{"formula": "Na2LiTaSSe3", "sg": "Cm", "xc": "SG4", "remark": "doubtful: it includes the strain energy of another functional's geometry", "Li3TaSSe3–Na3TaSSe3 mixing energy (R3m endmembers as reference) [meV atom⁻¹]": -4.311}